Simulation summary

Within HSE06 on r2SCAN geometries, an O atom (bonded to 1 In and 2 Ga at 1.98 to 2.08 Å) in non-crystalline In-Ga oxide of metal composition In:Ga = 1:5 (defect-free, melt-quenched sample 7) (remark: such values missed their lab check; a learned potential made the glass) is found to have a ¹⁷O quadrupole coupling C_Q (eQV_zz/h) of -4.31 MHz.
Within r²SCAN, an O atom (bonded to 2 Ga and 1 Zn; 2.75 Å from the defect) at an O vacancy holding one H (charge -1; as H on metal; the missing O was bonded to 2 Ga and 1 Zn; nearest metals Ga at 1.5 Å, Ga at 1.7 Å, Zn at 2.3 Å, Ga at 3.2 Å and Ga at 3.3 Å) in amorphous In-Ga-Zn-O (In:Ga:Zn = 1:3:2) (remark: such values missed their lab check; a learned potential made the glass; metals trap two of the electrons, and in HSE06 such forms are almost never as stable as charge +1) is found to have a ¹⁷O quadrupole coupling C_Q (eQV_zz/h) of -4.28 MHz and an electric field gradient asymmetry parameter of 0.80.